DFT results

crystal, space group, method, remark, mean distance from the Ge site to its 6 nearest neighbours [Å]
Ge2S3Sn2Te, Cm, DFT (PBEsol), -, 2.836
GeSSe3Sn, Cm, r²SCAN+rVV10, -, 2.548
CGeW4, P2/c, r2SCAN meta-GGA, -, 2.680
C6FeGe2P6, P-31m, rVV10, doubtful, 2.729
GeSe4Ta2, C2/m, r2SCAN meta-GGA, -, 2.827
GeSe3, P2_1/m, r²SCAN+rVV10, -, 2.815
Ge4Se3Sn2Te3, C2/m, r2SCAN meta-GGA, -, 2.995
GeSSe, Pm, r²SCAN+rVV10, -, 2.482